DFT results

methylated amorphous SiO2 (a model of SiOCH), with 2.8 Si-CH3 and 1.4 OH per nm², carrying the product of O-H* + Mo(NMe2)4 → O-Mo(NMe2)3* + HNMe2, reaction Mo(NMe2)3* + H2 → MoH(NMe2)2* + HNMe2, supercell area of 1.45 nm²
functional: HSE06-D3(BJ)//r2SCAN+rVV10
remark: not checked against measurements; a bond of the adsorbed molecule is much longer than in the gas; one patch of a glass that a learned potential made; the reference surface isn't in its lowest form; the reference surface relaxed to a lower form; the slab may have a lower form
activation barrier (from the adsorbed state): 1.03 eV

bare TiN(100), reaction C5HF6O2* + H2 → Hhfac + H* at a full inhibitor layer of hexafluoroacetylacetone (enol) (bound by Hhfac → C5HO2F6* + ½ H2; 2.8 per nm²), 1.78 nm² cell
functional: rev-vdW-DF2//r2SCAN+rVV10
remark: r2SCAN+rVV10 missed its lab check on layers' densities and losses; a higher saddle may lie on the way; an unconfirmed saddle; its electronic state is in doubt
activation barrier (from the adsorbed state): 1.58 eV
transition-state energy (relative to the separated reactants): 1.41 eV

amorphous HfO2 with a surface F density of 6.7 nm⁻², reaction Ru(dmbd)(CO)3 → Ru(dmbd)(CO)2* + CO (Ru(dmbd)(CO)3 = tricarbonyl(2,3-dimethylbutadiene)ruthenium), supercell area of 1.19 nm²
functional: r2SCAN+rVV10
remark: this method missed its lab check on barriers; one patch of a glass that a learned potential made; the slab has a lower form
activation barrier (from the adsorbed state): 1.30 eV
transition-state energy (relative to the separated reactants): 0.09 eV

Si(100)-(2×1), with one H on each dimer atom, carrying the product of Si-H* + Ru(cymene)(chd) → Si-Ru(cymene)(chd·H)*, reaction Ru(cymene)(chd·H)* + H2 → Ru(chd·H)(H2)* + cymene (with further changes of bonds), supercell area of 1.18 nm²
functional: optB88-vdW//r2SCAN+rVV10
remark: not checked against measurements; a lower path may exist; the precursor's own reaction is doubtful
activation barrier (from the adsorbed state): 1.10 eV
transition-state energy (relative to the separated reactants): 0.99 eV

amorphous InGaZnO4 with 6.9 OH per nm², reaction O-H* + HfCp(NMe2)3 → O-Hf(C5H5)(NMe2)2* + HNMe2 (HfCp(NMe2)3 = (cyclopentadienyl)tris(dimethylamido)hafnium), 1.16 nm² cell
functional: optB88-vdW//r2SCAN+rVV10
remark: r2SCAN+rVV10 missed its lab check on barriers; a lower path may exist; one patch of a glass that a learned potential made; the slab has a lower form
activation barrier (from the adsorbed state): 1.06 eV
transition-state energy (relative to the separated reactants): -1.51 eV

model of the native oxide film on cobalt, wurtzite CoO(0001) with bridging OH at a surface density of 5.7 nm⁻², reaction Ru(cymene)(chd) → Ru(cymene)* + chd (Ru(cymene)(chd) = (1,3-cyclohexadiene)(p-cymene)ruthenium), supercell area of 1.40 nm²
functional: rev-vdW-DF2//r2SCAN+rVV10
remark: r2SCAN+rVV10 missed its lab check on barriers; a higher saddle may lie on the way; a lower path may exist; the saddle covers only part of the step; this method nearly closes the oxide's gap
activation barrier (from the adsorbed state): 1.81 eV
transition-state energy (relative to the separated reactants): 0.86 eV

distorted bare cubic TaN(100) surface, reaction Ta(NMe2)5 → Ta(NMe2)4* + NMe2* (Ta(NMe2)5 = pentakis(dimethylamido)tantalum) at a full inhibitor layer of bis(dimethylamino)dimethylsilane (bound by SiMe2(NMe2)2 → SiC4H12N* + C2H6N*; 1.3 per nm²), less one molecule per cell,, supercell area of 1.54 nm²
functional: r2SCAN+rVV10
remark: not checked against measurements; from a constrained structure, not a true saddle; the ideal slab's distortion is peculiar to this cell
activation barrier (from the adsorbed state): 0.03 eV

Si-H/NH-terminated β-Si3N4(0001) (6.0 and 6.0 nm⁻², respectively), reaction Si-H* + HfCp(NMe2)3 → Si-NMe2* + HfH(C5H5)(NMe2)2 (HfCp(NMe2)3 = (cyclopentadienyl)tris(dimethylamido)hafnium), supercell area of 1.50 nm²
functional: rev-vdW-DF2//r2SCAN+rVV10
remark: r2SCAN+rVV10 missed its lab check on barriers
activation barrier (from the adsorbed state): 1.72 eV
transition-state energy (relative to the separated reactants): 1.05 eV